First-principles data

PBE+D3 gives the (11-20) surface plane of trigonal Al2AsSb [P3m1, no. 156] (6.3 Å thick film) an electron affinity χ of 4.59 eV. r²SCAN gives the (11-20) surface plane of wurtzite MgSe (10.5 Å thick film) an electron affinity χ of 3.10 eV. PBE predicts that an isolated sheet of PtZrHf2S8 has an electron affinity χ of 5.41 eV. r²SCAN predicts that the (010) surface plane of monoclinic NbTaO5 [P2_1/m, no. 11] (3.8 Å thick film) has an electron affinity χ of 3.92 eV. As measured, SiO2 (amorphous) has an electron affinity of 0.9 eV (298 K). PBE gives the (0001) surface plane of quartz (SiO2) [P3_221, no. 154] (5.5 Å thick film) an electron affinity χ of 4.71 eV. LDA predicts that the (110) surface plane of tetragonal Pb3SSeTe [I4mm, no. 107] (9.3 Å thick film) has an electron affinity χ of 4.04 eV. PBE+D3(BJ) predicts that an isolated sheet of rhombohedral BiSbSe2Te [R3m, no. 160] (1-layer slab) has an electron affinity χ of 4.67 eV. PBEsol gives the (11-20) surface plane of trigonal PdTeSe [P3m1, no. 156] (3.9 Å thick film) an electron affinity χ of 4.12 eV. Experimentally, V2O5 (Pmmn) has an electron affinity of 6.46 eV. r²SCAN gives an isolated sheet of beta-V2O5 (2 monolayers) an electron affinity χ of 7.31 eV. PBE predicts that the (11-20) surface plane of delafossite CuLaO2 (3.9 Å thick film) has an electron affinity χ of 1.83 eV. PW91 gives the (0001) surface plane of alpha-quartz BeF2 (7.0 Å thick film) an electron affinity χ of 2.51 eV. PBEsol predicts that the (11-20) surface of GaAl2P3 [P3m1] (5.8 Å film) has an electron affinity χ of 5.21 eV. Measurements on SnS (Pnma) find an electron affinity of 3.65 eV (single crystal, 300 K, XPS and IPES). r²SCAN gives the (010) surface plane of alpha-SnS [Pnma, no. 62] (8.0 Å thick film) an electron affinity χ of 3.99 eV. r²SCAN gives the (11-20) surface plane of trigonal ZnMgTe2 [P3m1, no. 156] (6.6 Å thick film) an electron affinity χ of 3.17 eV. revPBE gives an isolated sheet of trigonal MoSSe [P-3m1, no. 164] (2 monolayers) an electron affinity χ of 4.41 eV. revPBE gives the (11-20) surface plane of rhombohedral VInC2 [R3m, no. 160] (10.2 Å thick film) an electron affinity χ of 3.66 eV.